Computed values

Task: estimate the PBEsol result for CoNiCuAl3 (Pm) (-0.75% biaxial strain in the (010) plane).
Answer: magnetic moment 0.07 μB/atom

Q: What does PBE give for hexagonal silica (P6₂22) (-3% (101̄0) biaxial strain)?
A: The lattice parameter c is 5.420 Å, the ρ is 2.446 g/cm^3, the average nearest-neighbour interatomic distance is 1.611 Å, the shortest O–neighbor distance in the first coordination shell is 1.606 Å, the largest O–ligand distance in the first coordination shell is 1.616 Å and the out-of-plane strain ε⊥ for the (101̄0) orientation is 3.028 %.
Experiment gives unstrained SiO2 (high quartz (hexagonal, called α in source), P6222) a density of 2.533 g/cm³ (high-temperature form). Experiment gives unstrained SiO2 (β-quartz, P6222) a = 5.01, c = 5.446 Å.